Simulation summary

Calculations on a neutral V$_{\mathrm{W}}$ center in NbWSe$_4$ in P$\bar{6}$m2 (24-atom host supercell, chemical potentials taken from the elemental phases) with rVV10 yield a formation energy of 3.92 eV.

Calculations on a neutral H interstitial in InGa3P4 in R3m (32-atom cell, from the pure elements) with PET-OMat-S (machine-learned potential) yield a formation energy of 1.14 eV.

With r2SCAN, we obtain for a neutral V$_{\mathrm{Ta}}$ center in TaMoS$_2$Se$_2$ in P3m1 (24-atom host supercell, chemical potentials taken from the elemental phases) (remark: doubtful: it includes the strain energy of another functional's geometry) a formation energy of 4.35 eV.

Calculations on a neutral H$_{\mathrm{i}}$ center in beta-tin Si in I4$_1$/amd (32-atom host supercell, chemical potentials taken from the elemental phases) with PBE+D3(BJ) (remark: doubtful: it includes the strain energy of another functional's geometry) yield a formation energy of 0.70 eV.

With PET-OMat-S (machine-learned potential), we obtain for a neutral Al$_{\mathrm{Ga}}$ center in AlGaP$_2$ in P$\bar{4}$m2 (32-atom host supercell, chemical potentials taken from the elemental phases) a formation energy of -0.42 eV.

Calculations on a neutral Mg vacancy in MgCdZn2O4 in P3m1 (32-atom cell, from the pure elements) with PBEsol yield a formation energy of 8.22 eV.

Calculations on a neutral S-on-Se antisite (site 2 of 2) in Pt2SSe2Te in P3m1 (24-atom cell, from the pure elements) with PBE+D3(BJ) yield a formation energy of -0.07 eV.

With LDA, we obtain for a neutral Au$_{\mathrm{Cu}}$ center in CuAuSn in I4/mmm (30-atom host supercell, chemical potentials taken from the elemental phases) (remark: doubtful: it includes the strain energy of another functional's geometry) a formation energy of 0.06 eV.

Calculations on a neutral V$_{\mathrm{O}}$ center (next to 1 Nb) in ScPb$_2$NbO$_6$ in Amm2 (30-atom host supercell, chemical potentials taken from the elemental phases) with PBEsol (remark: doubtful: it includes the strain energy of another functional's geometry) yield a formation energy of 5.09 eV.

Calculations on a neutral V$_{\mathrm{Ti}}$ center in TiNbMoSi$_6$ in P2 (36-atom host supercell, chemical potentials taken from the elemental phases) with PET-OMat-S (machine-learned potential) yield a formation energy of 3.73 eV.

Calculations on a neutral V$_{\mathrm{Ge}}$ center (site 7 of 7) in Ge$_7$Si$_5$ in Cm (36-atom simulation cell, Ge-rich chemical potentials) with AM05 (remark: doubtful: it includes the strain energy of another functional's geometry) yield a formation energy of 3.55 eV.

Calculations on a neutral O$_{\mathrm{i}}$ center in CdCl2-type CdBr$_2$ (36-atom simulation cell, Br-rich chemical potentials) with vdW-DF-cx (remark: doubtful: it includes the strain energy of another functional's geometry) yield a formation energy of 0.59 eV.

With PBE, we obtain for a neutral O$_{\mathrm{i}}$ center in WRuIr$_2$O$_8$ in Cmmm (24-atom host supercell, chemical potentials taken from the elemental phases) a formation energy of 2.97 eV.

Calculations on a neutral V$_{\mathrm{Te}}$ center (site 2 of 3) in a sheet of Sb$_4$SeTe$_5$ (20-atom host supercell, chemical potentials taken from the elemental phases) with r2SCAN (remark: doubtful: it includes the strain energy of another functional's geometry) yield a formation energy of 1.40 eV.

With PBEsol, we obtain for a neutral H vacancy (site 2 of 2) in KZnLaH6 in P3m1 (54-atom cell, from the pure elements) a formation energy of 1.08 eV.

Calculations on a neutral v$_{\mathrm{V}}$ center in NbVC in P3m1 (27-atom host supercell, chemical potentials taken from the elemental phases) with PBEsol yield a formation energy of 4.59 eV.